Calculated properties

The H<sub>i</sub>–Si<sub>Hf</sub> pair in baddeleyite-type HfO<sub>2</sub> (overall spin moment 0 μB when the defect charge is +1, 1 μB when it is 0) was studied in r²SCAN + one-dimensional multiphonon theory with HSE06 coupling (remark: one charge is never the lowest (negative U); one vibration describes it poorly; from an extrapolated curve; other routes probably dominate; such values missed their lab check badly, and real capture can be far faster), where its direct multiphonon capture cross-section at 300 K (electron capture at charge +1) equals 1.9e-18 cm².
Within DD-r²SCAN + one-dimensional multiphonon theory with HSE06 coupling, the Va<sub>N</sub>–B<sub>Si</sub> pair in β-Si<sub>3</sub>N<sub>4</sub> (N site with 3 Si ligands, mean bond length 1.73 Å, net spin moment 1 μB when the charge is -1 and 0 μB when it is -2) (remark: one charge is never the lowest (negative U); the pair isn't bound at some charges; one vibration describes it poorly; such values missed their lab check badly, and real capture can be far faster) is found to have a direct multiphonon capture cross-section at 300 K (electron capture at charge -1) of 8.3e-17 cm².
N on O's site in anatase TiO2 [I41/amd] (net spin 1 μB at charge 0 and 0 μB at charge -1) was studied in HISS + one-dimensional multiphonon theory with HSE06 coupling (remark: one charge is never the lowest (negative U); the host also self-traps holes; from an extrapolated curve; other routes probably dominate; such values missed their lab check badly, and real capture can be far faster), where its direct multiphonon capture cross-section at 300 K (hole capture at charge -1) equals 1.7e-16 cm².
In on Sn's site in rutile SnO2 [P42/mnm] (net spin 1 μB at charge 0 and 0 μB at charge -1) was studied in HISS + one-dimensional multiphonon theory with HSE06 coupling (remark: near or past the s-wave limit, so it only shows fast capture; such values missed their lab check badly, and real capture can be far faster), where its direct multiphonon capture cross-section at 300 K (hole capture at charge -1) equals 1.5e-12 cm².
Within r²SCAN + one-dimensional multiphonon theory with HSE06 coupling, a vacancy of Si next to interstitial F in 4H-SiC [P63mc] (on the hexagonal site of Si, net spin 0 μB at charge +1 and 1 μB at charge 0) (remark: the same atoms are lower as another defect; the spin is unsure; such values missed their lab check badly, and real capture can be far faster) is found to have a direct multiphonon capture cross-section at 300 K (hole capture at charge 0) of 1.8e-15 cm².
Within r²SCAN + one-dimensional multiphonon theory with HSE06 coupling, the Va<sub>C</sub>–N<sub>C</sub> pair in C [Fd-3m, #227] (overall spin moment 0 μB when the defect charge is +1, 1 μB when it is 0) (remark: may be a broken-symmetry spin state; other routes probably dominate; such values missed their lab check badly, and real capture can be far faster) is found to have a direct multiphonon capture cross-section at 300 K (hole capture at charge 0) of 1.7e-17 cm².
The point defect N<sub>O</sub> in monoclinic ZrO<sub>2</sub> [P2<sub>1</sub>/c, #14] (at the O site with 3 Zr neighbors (average distance 2.09 Å), spin moment 0 μB in the +3 charge state and 1 μB in the +2 charge state, with the +2 charge state in a metastable structure) was studied in HSE06 + one-dimensional multiphonon theory (remark: one charge is never the lowest (negative U); the spin is unsure; a lower electronic state was found; the carrier changes its orbital on the way; one vibration describes it poorly; the host also self-traps holes; the repulsion is overstated; such values missed their lab check badly, and real capture can be far faster), where its direct multiphonon capture cross-section at 300 K (hole capture at charge +2) equals 5.1e-20 cm², its direct multiphonon capture cross-section at 150 K (hole capture at charge +2) equals 1.4e-21 cm², its direct multiphonon capture cross-section at 450 K (hole capture at charge +2) equals 3e-19 cm², its direct multiphonon capture coefficient at 300 K (hole capture at charge +2) equals 3.3e-13 cm³/s and its activation energy of the capture cross-section near 300 K (hole capture at charge +2) equals 0.12 eV.
Within r²SCAN + one-dimensional multiphonon theory with HSE06 coupling, the Va<sub>N</sub>–P<sub>N</sub> pair in wurtzite GaN (overall spin moment 0 μB when the defect charge is +3, 1 μB when it is +2) (remark: one charge is never the lowest (negative U); one charge would lose its carrier to a band; the repulsion is overstated; such values missed their lab check badly, and real capture can be far faster) is found to have a direct multiphonon capture cross-section at 300 K (hole capture at charge +2) of 3.2e-24 cm².
Within HSE06 + one-dimensional multiphonon theory, C on Al's site next to a vacancy of O in alpha-Al2O3 [R-3c] (net spin 2 μB at charge -1 and 1 μB at charge -2) (remark: the same atoms are lower as another defect; it has rearranged away from the named sites; depends on where the coupling is taken; such values missed their lab check badly, and real capture can be far faster) is found to have a direct multiphonon capture cross-section at 300 K (electron capture at charge -1) of 3.3e-23 cm², a direct multiphonon capture cross-section at 150 K (electron capture at charge -1) of 5.8e-24 cm², a direct multiphonon capture cross-section at 450 K (electron capture at charge -1) of 1.3e-22 cm², a direct multiphonon capture coefficient at 300 K (electron capture at charge -1) of 6.3e-16 cm³/s and an activation energy of the capture cross-section near 300 K (electron capture at charge -1) of 0.08 eV.
Within DD-r²SCAN + one-dimensional multiphonon theory with HSE06 coupling, the F<sub>i</sub>–Pt<sub>Si</sub> pair in diamond cubic Si (net spin moment: 0 μB for charge +1, 1 μB for charge 0, metastable defect configuration for charge +1) (remark: from an extrapolated curve; other routes probably dominate; such values missed their lab check badly, and real capture can be far faster) is found to have a direct multiphonon capture cross-section at 300 K (electron capture at charge +1) of 1.7e-21 cm².
Within r²SCAN + one-dimensional multiphonon theory with HSE06 coupling, the point defect K<sub>Ga</sub> in beta-Ga<sub>2</sub>O<sub>3</sub> [C2/m, #12] (Ga site with 6 O ligands, mean bond length 2.00 Å, net spin moment 1 μB when the charge is +1 and 0 μB when it is 0) (remark: the same atoms are lower as another defect; the host also self-traps holes; from an extrapolated curve; such values missed their lab check badly, and real capture can be far faster) is found to have a direct multiphonon capture cross-section at 300 K (hole capture at charge 0) of 8.1e-16 cm².
The Va<sub>Al</sub>–Sc<sub>Al</sub> pair in wurtzite AlN (overall spin moment 2 μB when the defect charge is -1, 1 μB when it is -2) was studied in DD-r²SCAN + one-dimensional multiphonon theory with HSE06 coupling (remark: from an extrapolated curve; other routes probably dominate; such values missed their lab check badly, and real capture can be far faster), where its direct multiphonon capture cross-section at 300 K (hole capture at charge -2) equals 6.1e-24 cm².